DFT results

Crystal  Symmetry  System  Method  Remark  Result  experiment
Pb3SeTe2  P3m1  -  PBEsol  -  atomic volume 41 A^3/atom  -
ZrTiSe2Te2  P2/m  -2.4% biaxial strain in the (001) plane  LDA  -  DOS near E_F (about ±0.2 eV) 0.319 states/eV per atom; energy relative to the unstrained structure 8.305 meV/atom; average in-plane stress (σ_xx + σ_yy)/2 (tensile > 0) -2.320 GPa  -
Ce1 Ir1 Si3  I4mm, tetragonal  -  PBEsol  doubtful: it includes the strain energy of another functional's geometry  formation energy -0.9 eV/atom  -
NaLiMn2S4  Pm  -  PBE  -  DOS near E_F (about ±0.2 eV) 0.548 states/eV per atom; spin polarisation in the vicinity of the Fermi level 100 %  -
hexagonal La2O2S  P-3m1  +2.4% biaxial strain in the (10-10) plane, other dimensions held  PBEsol  doubtful  electron effective mass 0.96 m_e  -
Al5 Cr1 La3 O14  C2, monoclinic  -  r2SCAN  -  largest local magnetic moment (spin contribution) 2.060 μ_B  -
Pt1 S3 Se3 Sn2  Cm, monoclinic  (001) in-plane biaxial strain of +0.8%  HSE06@PBE  -  computed E_gap 1.6 eV  -
Co3 Ir1  P-6m2, hexagonal  -  SCAN  -  net magnetic moment μ 1.4 μB per atom  -
Ca1 Ga4 O7  C2/c, monoclinic  (001) in-plane biaxial strain of +1%  PBE  -  distance from calcium to the furthest atom in its first coordination sphere 2.408 angstrom; strain component in the direction normal to (001) -0.792 %  -
Ge1 Hf1 O8 Ti2  P422, tetragonal  pressurized to 10 GPa  PBE  -  lattice constant a 4.915 angstrom; lattice parameter c 4.811 angstrom; calculated density 6.784 g/cc; average distance from each atom to its closest neighbor 1.916 angstrom; smallest first-neighbour distance of hafnium 2.151 angstrom; distance from hafnium to the furthest atom in its first coordination sphere 2.151 angstrom  -
ZrO2 (zirconia)  P42/nmc, tetragonal  +2% [100] uniaxial strain  PBE  -  computed direct band gap 4.076 eV  ZrO2 (tetragonal, P42/nmc): smallest direct gap 5.87 eV (film, nanostructure, 5 nm layers in Al2O3 nanolaminate, Al2O3 absorption subtracted, optical transmission and reflection)
Ag6 In1 Sn1  P4/mmm, tetragonal  -2% [001] uniaxial strain  PBEsol  -  mean transverse normal strain 0.938 %  -